Compound	Space group	Functional	Result
hexagonal ZnO(10-10) covered by wolframite-type InNbO4(010)	-	r2SCAN+rVV10 with HSE06 band edges	valence band discontinuity ΔEv (positive if higher in InNbO4) -1.02 eV; conduction band discontinuity ΔEc (positive if higher in InNbO4) 1.32 eV
monoclinic SrGaGeN3	P21	r2SCAN meta-GGA	calculated bandgap energy 2.83 eV
Fm-3m BaSe(100) on Fm-3m PbS(100)	-	r2SCAN+rVV10 with HSE06 band edges	valence band discontinuity ΔEv (positive if higher in BaSe) -1.03 eV; conduction band discontinuity ΔEc (positive if higher in BaSe) 1.19 eV
tetragonal SnO2(110) on a tetragonal MnF2(110) substrate	-	r2SCAN+rVV10	interfacial work of separation 2.02 J m⁻²; shortest interfacial contact distance 2.03 Å; interfacial dipole energy 0.515 eV